Calculated properties

CuGeAsTe [C2/m, monoclinic], (001) facet; the study of adsorption in HSE06+D4 (starting from r2SCAN+rVV10's structures); HSE06-D4 adsorption energy of COOH: -0.96 eV; HSE06-D4 adsorption energy of HCOO: -0.87 eV; HSE06+D4 adsorption energy difference (COOH minus HCOO): -0.08 eV
Hf₁₃Lu₃AsTe₃₁ [P3m1, trigonal], (0001) facet; the study of adsorption in HSE06+D4 (starting from r2SCAN's structures); HSE06-D4 adsorption energy of COOH: -1.09 eV